Computed values

Calculations on a free-standing (001) slab of monoclinic (P21/c) Hf$_{0.5}$Zr$_{0.5}$O$_2$ with 2 cation layers (Hf/Zr alternating plane by plane, after adsorption of 2 H$_2$O per side per 27 Å² cell) with LDA on r2SCAN+rVV10 geometries (remark: not checked against measurements) yield an E$_{form}$ from bulk monoclinic P21/c and free molecular H$_2$O at 0 K of -313.7 meV per cation and a parent-crystal ΔE vs. bulk monoclinic (P21/c) of 0.3 meV per cation.
Calculations on an unsupported (110) nanosheet comprising 8 cationic layers of orthorhombic Pca21-ZrO$_2$ (polar axis ∥ c, double-sided H$_2$O adsorption at 2 per 37 Å² per face) with r2SCAN+rVV10 (remark: not checked against measurements) yield an E$_{form}$ from bulk monoclinic P21/c and free molecular H$_2$O at 0 K of 92.1 meV per cation and a parent-crystal ΔE vs. bulk monoclinic (P21/c) of 34.8 meV per cation.
Calculations on a free-standing (010) slab of monoclinic (P21/c) HfO$_2$ with 6 cation layers (2 H$_2$O adsorbed on each surface per 26 Å² cell) with PBEsol on r2SCAN+rVV10 geometries (remark: not checked against measurements) yield an E$_{form}$ from bulk monoclinic P21/c and free molecular H$_2$O at 0 K of -69.1 meV per cation.